According to PBEsol, In diffusion in bulk hcp Ru (remark: the same calculation in r2SCAN missed its lab check) has an In_Ru–V_Ru pair migration barrier of 2.56 eV.